First-principles data

compound & symmetry & system & method & remark & result \\
\hline
rhombohedral ScIn$_{3}$S$_{6}$ & R3 & Sb$_{\mathrm{S}}$ center (site 2 of 2), 1 of 18 replaced & r2SCAN & - & unit-cell edge length a 6.566 angstrom; c-axis length 18.05 angstrom; ⟨d⟩ from the doped site to its 4 NNs 2.893 angstrom; ΔV$_{atom}$/V$_{atom}$ 2.835 % \\
Cs2InBiI6 & R-3, #148 & (10-10)-oriented surface, 10.2 Å slab & HSE06 & - & electron affinity χ 3.86 eV \\
SrSn2Se3 & P-3m1 & - & SevenNet-0 (machine-learned potential) & without LO-TO splitting & highest phonon wavenumber at q = 0 (without LO–TO splitting) 166 1/cm \\
hexagonal Mg$_{4}$Ir$_{2}$GeSi & P$\bar{6}$m2 & Al$_{\mathrm{Ge}}$ center, 1 of 4 replaced & r2SCAN+SOC & - & D(E) averaged from about 0.4 eV below to about 0.4 eV above E$_{F}$ 0.301 states/eV per atom \\
rhombohedral Ta$_{3}$NbS$_{8}$ & R$\bar{3}$m & - & mBEEF & doubtful: it includes the strain energy of another functional's geometry & heat of formation -1.01 eV per atom \\
monoclinic Ba$_{2}$AlGa$_{3}$Se$_{8}$ & Pm & - & PET-MAD-S 1.6 (machine-learned potential) & - & heat of formation -1.36 eV per atom \\
trigonal Rb$_{2}$LiAlH$_{6}$ & P$\bar{3}$m1 & neutral F$_{\mathrm{i}}$ center, 60-site supercell, all Δμ = 0 relative to the elemental phases & HSE06 & doubtful: it includes the strain energy of another functional's geometry & energy of formation -3.15 eV \\
cubic La$_{3}$ScO & Pm$\bar{3}$m & - & HSEsol & - & D(E) averaged from about 0.4 eV below to about 0.4 eV above E$_{F}$ 0.756 states/eV per atom \\
AgOF & - & (010) film, about 10 Å thick (on the ordered crystal's own axes) & HSE06 & doubtful: this k-mesh is coarse for a metal & electron affinity χ 5.61 eV \\
tetragonal MgCd$_{4}$S$_{3}$Te$_{2}$ & I$\bar{4}$m2 & - & r2SCAN+D3(BJ)-ATM & doubtful & directional harmonic mean hole mass ⟨1/m$_{h}$*⟩⁻¹ 0.394 m_e \\
triclinic Hf$_{2}$Ti$_{2}$N$_{3}$ & P$\bar{1}$ & neutral V$_{\mathrm{N}}$ center (next to 3 Hf and 3 Ti), 35-site supercell, all Δμ = 0 relative to the elemental phases & r2SCAN+SOC & doubtful: it includes the strain energy of another functional's geometry & energy of formation 3.93 eV \\
(001) monoclinic Mn$_{2}$Pd$_{6}$Ag surface & C2/m & film 7.8 angstroms in thickness & HSE06 & not the ground state; doubtful: it includes the strain energy of another functional's geometry & surface energy γ 1.66 J/m^2 \\
Ta2Nb4MoC7 & R-3m & - & SOGGA & - & D(E) averaged from about 0.4 eV below to about 0.4 eV above E$_{F}$ 0.392 states/eV per atom \\
(001) orthorhombic WPt$_{2}$ surface & Cmcm & film 4.5 angstroms in thickness & MVS & - & workfunction 5.01 eV \\
tetragonal IrGa$_{4}$Al & I4/mcm & - & HSE06 & - & elastic constant C$_{33}$ 270.2 GPa; elastic constant C$_{44}$ 20.19 GPa; Poisson's ratio (Voigt–Reuss–Hill average) 0.331 \\
hexagonal ZrIrSn & P$\bar{6}$2c & Au$_{\mathrm{Ir}}$ center (10-fold site), 1 of 12 replaced & PBEsol & - & D(E) averaged from about 0.4 eV below to about 0.4 eV above E$_{F}$ 0.352 states/eV per atom \\